DFT results

Crystal & Case & Theory & Remark & Adsorption energy (negative if bound) [eV] \\
\hline
SiMe3(OEt) adsorbed on α-cristobalite SiO2(101) with 4.9 single silanols per nm² & molecular adsorption, coverage 0.61 nm⁻² & RPBE-D3//r²SCAN+rVV10 & the same calculation in r2SCAN+rVV10 missed its lab check & -0.83 \\